Computed values

Formula, Case, Method, Remark, NQCC C_Q for ¹⁷O [MHz]
amorphous InGaZnO4, "O atom (bonded to 1 In, 1 Ga and 2 Zn at 1.89 to 2.34 Å), defect-free, quenched sample 2", r2SCAN with semicore states, such values missed their lab check; a learned potential made the glass, 3.67